Computed values

1. substrate-free Hf₀.₅Zr₀.₅O₂ film 8 cation layers thick, cut parallel to the (001) plane of the tetragonal P42/nmc crystal, 3.6 × 3.6 × 5.2 Å cell setting, Hf/Zr ordered in alternate layers, 2 O removed per 26 Å² of each surface and 2 F added per atom removed: PBEsol on r2SCAN+rVV10 geometries (remark: not checked against measurements; it may have no barrier to the lower form; only metastable) surface energy (mean of both faces, relative to the crystal and free HF and H2O at 0 K) -0.8 J/m2, energy relative to the bulk monoclinic (P21/c) phase and free HF and H2O at 0 K -46.2 meV per cation, energy change from the bare film (per O replaced by 2 F, taking up HF and giving off H2O, negative if favorable) -1.729 eV, magnitude of the difference between its faces' vacuum levels 0.04 eV